Calculated properties

formula & case & method & remark & Li 1s BE shift referenced to the lithium-on-gallium defect with charge -2 [eV] & initial-state component of the Li 1s XPS chemical shift, referenced to lithium substituting for gallium in the -2 charge state [eV] & Li 1s XPS shift due to final-state effects (referenced to lithium substituting for gallium in the -2 charge state) [eV] \\
\hline
monoclinic gallia & complex formed by hafnium replacing gallium and lithium replacing gallium (Hf$_{\mathrm{Ga}}$–Li$_{\mathrm{Ga}}$), charge -1, on the Ga site with 6 O at 1.94 to 2.07 Å, atom: Li with 6 O at 1.96 to 2.36 Å, part of the defect & r²SCAN ΔSCF & such values missed their lab check, which had only other elements & 0.56 & 0.58 & -0.02 \\